- diffusion of the interstitial N in bulk RhAl: PBEsol (remark: the same calculation in r2SCAN missed its lab check) activation energy for migration 0.12 eV
- the transition state for diffusion of O into the Sc-terminated ScSi(010) surface, axes c < a < b, the most weakly bound atom of an adsorbed layer of 5.2 O atoms/nm² (3 per cell), with the others left on the surface, between its most stable site up to 2.15 Å deep and that 2.15 to 4.3 Å deep: rev-vdW-DF2 (remark: rough, as the saddle is mainly a motion of other atoms; the saddle leads to a state with a displaced host atom) wavenumber ν̃ of the lower of two localised O modes across the path in a static lattice 334 cm^-1, higher frequency of the two O modes orthogonal to the reaction coordinate in a rigid host 352 cm^-1
- PtAl$_2$ (platinum dialuminide) [Fm$\bar{3}$m, cubic], bromine trapped by the platinum vacancy, relative to the defect-free crystal, Br adjacent to 8 Al, HBr as Br source and H$_2$ as by-product, pure Pt as reservoir for the removed Pt: r²SCAN (remark: not checked against measurements) dissolution energy neglecting zero-point vibrations 3.08 eV, ZPE-corrected solution energy 3.07 eV
- perovskite BaTiO$_3$ with 1 K at Ba sites and 1 Ta at Ti sites among 8 formula units, one SQS cell, no residual stress, Cm, pseudocubic axes a ≤ b ≤ c, single domain, 0 K, strain held fixed: LDA (remark: the same calculation in r2SCAN+rVV10 missed its lab check; the cell is polar, so this may be a frozen ferroelectric's response) static relative permittivity ε$_r$ (lowest principal value) 48.2, intermediate principal value of the static permittivity tensor 77.9, ε$_{static}$ (largest eigenvalue) 82.1
- Si (silicon) [Fd$\bar{3}$m, cubic], Ge interstitial at the perfect screw dislocation, Burgers vector 1/2⟨110⟩, line along ⟨110⟩, core structure: glide set, reconstructed with a double period, one defect per 15.4 Å of line: HSE06 on r²SCAN geometries (remark: the same calculation in r2SCAN missed its lab check) dislocation binding energy for a Fermi level 0.22 eV above the valence band maximum, positive if attractive 2.01 eV, dislocation binding energy for a Fermi level 0.95 eV above the valence band maximum, positive if attractive 2.96 eV
- amorphous In-Ga oxide (In:Ga = 3:1), O atom (bonded to 3 In; 3.55 Å from the defect) at an O vacancy (charge 0; the missing O was bonded to 4 In; nearest metals In at 1.7 Å, In at 2.2 Å, In at 2.4 Å, In at 2.8 Å and In at 3.3 Å): r²SCAN (remark: not checked against measurements; a learned potential made the glass; it may ionize in a larger cell; with the core hole its sign may differ) initial-state O 1s core-level shift (CLS) from the mean O binding energy in the defect-free film 0.25 eV, O 1s binding energy shift in the initial-state approximation, relative to the same atom without the defect 0.22 eV
- AlH(CH$_3$)$_2$* → Al(CH$_3$)$_2$* + H* on Ni-precovered Al/Ni-terminated NiAl(110) (22.4 Ni/nm²), periodic surface cell of 0.94 square nanometres: RPBE//rev-vdW-DF2 transition-state energy relative to the gas-phase reactant -1.80 eV, transition-state energy relative to that on the clean surface, both referenced to the gas phase -0.79 eV
- breaking of the Ge-O bond of Ge(OH)$_3$-OH in water by H$_2$O$_2$, whose O-O bond survives, microsolvated by 3 extra waters, 1 mol/L etchant, associative route: ωB97M-V/SMD//B3LYP-D4 (remark: this method missed its lab check) ΔG of the reactant complex vs. separated reactants (25 °C) 21.6 kJ mol⁻¹, G(INT3, adduct) − G(separated reactants) at 25 °C 38.5 kJ mol⁻¹
- α-quartz SiO$_2$(10$\bar{1}$0) bearing 7.6 vicinal Si-OH per nm², surface O atom (bonded to H and Si, and to Zr of the adsorbate; donating an H bond to O; level with the adsorbate-free surface's top heavy atom) beside intact adsorbed ZrCl4, surface concentration Γ = 0.76 nm⁻²: HSE06 ΔSCF on r²SCAN+rVV10 geometries (remark: its lab check passed, but had no case like this) O 1s BE (vs. E$_{vac}$ of the adsorbate-free surface, one-point calibration to experiment) 538.74 eV, O 1s binding energy shift relative to the substrate peak 0.65 eV
- the third transition state in the aqueous cleavage of the Si-N bond of Si(NHSiH3)(NH2)2-NH2 (a cluster model of silicon nitride) by HO2⁻ (keeping its O-O bond), 3 further explicit waters, etchant at 1 mol/L, associative path; at this point: Si-N breaks: B3LYP-D4/C-PCM Si–N distance to the leaving group 2.632 angstrom, magnitude of the unstable-mode frequency 100 cm^-1
- cubic diamond (carbon), substitutional Ge paired with a native C interstitial, charge -1, Cs symmetry, local vibrational mode: the 2nd highest of 5 found about its light atoms: HSE06 at r²SCAN's lattice (remark: the defect has a further local mode, which wasn't calculated) harmonic vibrational frequency 1648 cm^-1
- GaAs (gallium(III) arsenide) [F$\bar{4}$3m, cubic], substitutional Ga on the As site at the Ga core of the full 60° dislocation, Burgers vector 1/2⟨110⟩, line along ⟨110⟩, glide plane (111), core structure: glide set, with a 5/7 ring and a single period, one defect per 16.0 Å of line: r²SCAN (remark: this method missed its lab check in Si) E$_b$ to the dislocation (q = 0, E$_b$ > 0 attractive) 1.12 eV